{"compound": "ordered Al2Ge0.5Si0.5Te", "space_group": "I-4", "method": "HSE06 with independent particles", "ε∞ (HSE06-IPA)": 9.12, "linear absorption coefficient at a wavelength of 248 nm from HSE06 hybrid-functional bands [per μm]": 141.45}
{"compound": "La2CuFeO6", "space_group": "R-3", "method": "HSE06 with independent particles", "ε∞ (HSE06-IPA)": 6.73, "linear absorption coefficient at a wavelength of 193 nm from HSE06 hybrid-functional bands [per μm]": 38.54}
{"compound": "Bi8F6Si", "space_group": "I4mm", "method": "HSE06 with independent particles", "ε∞ (HSE06-IPA)": 13.29, "linear absorption coefficient at a wavelength of 193 nm from HSE06 hybrid-functional bands [per μm]": 108.15}
{"compound": "NaTaO2", "space_group": "P-6m2", "system": "wavelength: 589", "method": "HSE06 with independent particles", "ε∞ (HSE06-IPA)": 6.23}
{"compound": "MgO8Ru2", "space_group": "P1", "method": "HSE06 with independent particles", "ε∞ (HSE06-IPA)": 7.79, "linear absorption coefficient at a wavelength of 193 nm from HSE06 hybrid-functional bands [per μm]": 60.25}
{"compound": "AgCs2F4", "space_group": "Cmce", "method": "HSE06 with independent particles", "ε∞ (HSE06-IPA)": 2.74, "linear absorption coefficient at a wavelength of 193 nm from HSE06 hybrid-functional bands [per μm]": 8.88}
{"compound": "MgO3Pd", "space_group": "R3c", "method": "HSE06 with independent particles", "ε∞ (HSE06-IPA)": 7.44, "linear absorption coefficient at a wavelength of 193 nm from HSE06 hybrid-functional bands [per μm]": 109.54}
{"compound": "AlAs4CuGeSi", "space_group": "Pc", "method": "HSE06 with independent particles", "ε∞ (HSE06-IPA)": 10.63, "linear absorption coefficient at a wavelength of 193 nm from HSE06 hybrid-functional bands [per μm]": 167.89}
{"compound": "Li8O6Ta", "space_group": "P-1", "method": "HSE06 with independent particles", "ε∞ (HSE06-IPA)": 3.22, "linear absorption coefficient at a wavelength of 193 nm from HSE06 hybrid-functional bands [per μm]": 2.43}
{"compound": "BiLiS2", "space_group": "Pnma", "method": "HSE06 with independent particles", "ε∞ (HSE06-IPA)": 6.92, "linear absorption coefficient at a wavelength of 248 nm from HSE06 hybrid-functional bands [per μm]": 112.75}
{"compound": "Ag2MgF8", "space_group": "P21/c", "method": "HSE06 with independent particles", "ε∞ (HSE06-IPA)": 2.93}